DFT results

crystal & case & theory & remark & defect charge transition energy (+3/+2) above the valence band edge of orthorhombic HfO$_{2}$ [eV] \\
\hline
O vacancy with added Cl near the interface of orthorhombic HfO$_{2}$(100) on amorphous SiO$_{2}$ & 0.3 Å into the orthorhombic HfO2 from interface 1 & r2SCAN & one site in one model; a metastable level in HSE06; the passivant doesn't stay bonded at the defect; includes a wider rearrangement of the stack; its depth differs with its charge; the same calculation in HSE06 missed its lab check & 1.25 \\